{"compound": "Ti₄AlC₂O", "space_group": "Amm2, orthorhombic", "method": "GGA-PBEsol", "density of states within about 0.4 eV of the Fermi level [states/eV per atom]": 0.360}
{"compound": "FeCo₄Ni₄", "space_group": "I4/mmm, tetragonal", "system": "Pd replacing Ni (Pd_Ni), sublattice concentration 1/12", "method": "GGA-PBEsol", "density of states within about 0.4 eV of the Fermi level [states/eV per atom]": 1.093, "spin polarisation near the Fermi level [%]": -56.13, "net spin moment of the cell [μB]": 34.51, "largest spin moment on one atom [μB]": 2.636}
{"compound": "Sc₆AsS₅", "space_group": "C2/m, monoclinic", "method": "HSE", "density of states within about 0.4 eV of the Fermi level [states/eV per atom]": 0.382}
{"compound": "Nb₆Mo₅Pt", "space_group": "C2/m, monoclinic", "method": "mBEEF", "density of states within about 0.4 eV of the Fermi level [states/eV per atom]": 0.576}